Formula	Symmetry	Case	Functional	Density of states within about 0.4 eV of the Fermi energy [states/eV per atom]
hexagonal Ca2Mg3Ir	P63/mmc	Na replacing Ca, 1 in 12	vdW-DF	0.559